When tetragonal BiGdI<sub>2</sub>O<sub>2</sub> (P4mm) is calculated with r2SCAN+rVV10, the net magnetic moment μ is 0.00 μ_B/atom.
When RaEuAgS3 (C2/m) is calculated with r2SCAN+rVV10, the net magnetic moment μ is 1.00 μ_B/atom.
We ran r2SCAN+U+rVV10 on monoclinic Cl<sub>4</sub>CrCs<sub>2</sub>F<sub>2</sub> (C2/m) and found that its net magnetic moment μ is 0.22 μ_B/atom.
When Ti2VAuC (P4/mmm) is calculated with r²SCAN, the net magnetic moment μ is 0.00 μ_B/atom.
We ran r²SCAN on triclinic Cs<sub>2</sub>O<sub>14</sub>Pu<sub>3</sub>Te<sub>2</sub> (P-1) and found that its net magnetic moment μ is 0.10 μ_B/atom.
When monoclinic I<sub>3</sub>NiSc<sub>3</sub> (P2<sub>1</sub>/m) is calculated with r2SCAN+rVV10, the net magnetic moment μ is 0.00 μ_B/atom.
We ran r²SCAN on tetragonal Ge<sub>4</sub>MnPd<sub>3</sub>Sr<sub>2</sub> (P-4m2) and found that its net magnetic moment μ is 0.36 μ_B/atom.
We ran r²SCAN on triclinic O<sub>14</sub>S<sub>2</sub>Te<sub>2</sub>Yb<sub>2</sub>Zn (P-1) and found that its net magnetic moment μ is 0.10 μ_B/atom.
We ran r2SCAN+rVV10 on monoclinic Br<sub>2</sub>H<sub>2</sub>U (C2/m) and found that its net magnetic moment μ is 0.40 μ_B/atom.
When trigonal Br<sub>6</sub>HgNp<sub>2</sub> (P-31m) is calculated with r2SCAN+rVV10, the net magnetic moment μ is 0.00 μ_B/atom.
We ran r2SCAN+U+rVV10 on monoclinic Br<sub>8</sub>Fe<sub>2</sub>Sn (C2/m) and found that its net magnetic moment μ is 0.00 μ_B/atom.
When monoclinic La<sub>2</sub>LiO<sub>6</sub>Ru (P2<sub>1</sub>/c) is calculated with r²SCAN, the net magnetic moment μ is 0.00 μ_B/atom.